Computed values

We ran r²SCAN on tin replacing carbon at the Shockley partial of 90° character in cubic carbon (C) (space group Fd-3m, No. 227) (Burgers vector 1/6⟨112⟩, line along ⟨110⟩, glide plane (111), core structure: glide set, with the double-period reconstruction, one defect per 10.1 Å of line) and found that its shortest bond length of Sn at the dislocation core in the 0 charge state is 1.95 Å, its Löwdin atomic charge of Sn at the dislocation core (defect charge state 0) is 1.27 e, its core-centre distance of the minimum-energy site, charge 0 is 0.2 Å and its ΔV/V (Voronoi) of its most favorable site in the clean core (q = 0) is 3.4 %.